Calculated properties

O_i point defect near the interface of a-HfO₂ on a-Al₂O₃, 0.9 Å deep in amorphous Al₂O₃ measured from interface 2, site bonded to 2 O for charge +2 and to 2 Al + 2 Hf for charge -2, Fermi level at the VBM of amorphous HfO₂, O₂ molecules as reservoir; HSE06 hybrid DFT (remark: one site in one model; the defect moves or rebonds away from this site; not converged with the cell's size; not checked against measurements); formation energy (charge 0) 1.13 eV; formation energy (charge -2) 4.45 eV
CH₂ adsorbate on the Co/Si-terminated CoSi₂(110) facet; r²SCAN+rVV10//rev-vdW-DF2 (remark: the same calculation in rev-vdW-DF2 missed its lab check); formation energy (against CH4(g) and H2(g)) 0.34 eV